Computed values

crystal	space group	method	cell volume per atom [Å3/atom]
HfSnSi2O8	No. 119	DFT-PBEsol	10.7
TaWSi4	Cmmm	DFT-PBEsol	13.8